| Compound | Symmetry | Theory | B_0 [GPa] |
|---|---|---|---|
| hexagonal Au6Ca2Ge3 | P-62m | DFT-r2SCAN | 83 |
| triclinic Al4Ag5 | P-1 | DFT-r2SCAN | 106 |
| triclinic Ag9Ge2O11N | P1 | DFT-r2SCAN | 72 |
| rhombohedral Ba3As2O8 | R-3m | r²SCAN+rVV10 | 84 |
| triclinic LuCo8O16P3F4 | P1 | r²SCAN+U | 104 |
| Zn15PdO16 | P1 | DFT-r2SCAN | 143 |
| BaZnGeSe4 | Ama2 | r²SCAN+rVV10 | 32 |
| tetragonal SnBeAg2Te4 | I-4 | DFT-r2SCAN | 46 |
| monoclinic Bi2O6S | C2/c | DFT-r2SCAN | 92 |
| monoclinic ZrGd2O5 | P21/c | DFT-r2SCAN | 159 |
| tetragonal Ag6YSi2 | P4/mmm | DFT-r2SCAN | 103 |
| trigonal Zn4CdTe5 | P3m1 | r²SCAN+rVV10 | 49 |